Relaxed structures from a DFT study of the gas-phase protolysis MoH2Cp2 + (CH3)2NNH2 → MoH(CH3N(CH3)NH)Cp2 + H2

They can include metastable forms and fragments. Learned potentials proposed many of the starting structures.

A free molecule (12 C, 18 H, 1 Mo and 2 N atoms, singlet), relaxed in ωB97X-D3(BJ):
33
pbc="F F F"
Mo -0.08 -0.169 -0.895
C 0.064 -1.113 3.318
H -0.288 -0.616 4.235
H -0.559 -2.009 3.157
H 1.115 -1.443 3.465
N -0.076 -0.209 2.189
C 0.694 0.997 2.425
H 0.586 1.67 1.564
H 0.304 1.51 3.318
H 1.775 0.786 2.574
N 0.439 -0.871 1.008
H 0.171 -1.841 1.11
C -1.862 0.985 -1.575
H -1.783 1.913 -2.137
C -1.958 -0.326 -2.139
H -1.947 -0.585 -3.195
C -2.14 -1.235 -1.052
H -2.251 -2.314 -1.135
C -2.138 -0.492 0.15
H -2.184 -0.891 1.16
C -1.95 0.884 -0.145
H -1.941 1.694 0.58
C 2.066 -0.559 -1.688
H 2.509 -1.552 -1.686
C 2.233 0.421 -0.682
H 2.734 0.254 0.268
C 1.49 1.568 -1.025
H 1.427 2.492 -0.454
C 0.894 1.313 -2.309
H 0.317 2.029 -2.89
C 1.239 -0.004 -2.722
H 0.986 -0.482 -3.666
H 0.114 -1.805 -1.128
